At the HSE06 level, an In vacancy near the interface of pseudomorphic In0.5Ga0.5As on InP(001) (6.7 Å into the InP from interface 1, at a site bonded to 4 P) (remark: one site in one model; a metastable level; the defect moves or rebonds away from this site; this method missed its lab check) shows a (+3/+2) charge transition level above the VBM of In0.5Ga0.5As of 0.22 eV, an E_CBM(In0.5Ga0.5As) − ε(+3/+2) of 0.30 eV, a (+3/+2) charge transition level above the VBM of InP of 0.68 eV and an E_CBM(InP) − ε(+3/+2) of 0.64 eV.
At the B3LYP-D4/C-PCM level, the second transition state in the aqueous cleavage of the Hf-O bond of Hf(OH)3-OY(OH)2(H2O) (a cluster model of doped or mixed HfO2) by HF with H3O⁺ (3 further explicit waters, etchant at 1 mol/L, its parts already together, a path on which the metal first binds the new group; at this point: H transfer) shows a Hf(central)–O(leaving) bond length of 2.317 Å and an imaginary frequency (absolute value) of 92 cm-1.
According to r2SCAN+rVV10, P21/c ZrO2 with 3.12% of the cations replaced by Ge and 3.12% by Ce (unstressed, disorder represented by a single Zr30GeCeO64 quasirandom cell) has a ⟨Z*⟩ of Ge of 4.49 e, a ⟨Z*⟩ of Zr of 5.31 e, a ⟨Z*⟩ of Ce of 5.46 e and a ⟨Z*⟩ of O of -2.64 e.
At the rev-vdW-DF2 on r2SCAN+rVV10 geometries level, one Br atom on freestanding h-BN monolayer with a 4-atom nanopore (one N and its 3 nearest neighbours missing) (remark: r2SCAN+rVV10 missed the one such barrier measured; bonds of the sheet break open; the top is no saddle, but the path's highest minimum; partly strain, at r2SCAN+rVV10's lattice constant) shows a relative energy ΔE at the permeation TS (vs. free atom) of -1.19 eV, a relative energy at the transition state for passing through the sheet (reference ½ Br2) of 0.05 eV and an energy relative to an adatom on the pristine sheet, at the transition state for passing through of -0.60 eV.